Calculated properties

Formula & Space group & Method & Remark & Result \\
\hline
Ba2PtNpO6 & C2/m & HSE06 hybrid DFT & - & calculated least direct gap 2.25 eV \\
C12H10N4O2 & C2/c & HSE06 hybrid DFT & - & calculated least direct gap 4.67 eV; calculated band gap with spin-orbit coupling 4.65 eV \\
VCrO$_5$ & Pnma & r2SCAN+U & - & calculated least direct gap 1.08 eV \\
NdPaN2Se & I4mm & HSE06 hybrid DFT & 4f levels left out & calculated least direct gap 2.56 eV; calculated band gap with spin-orbit coupling 2.34 eV; calculated least direct gap with spin-orbit coupling 2.34 eV \\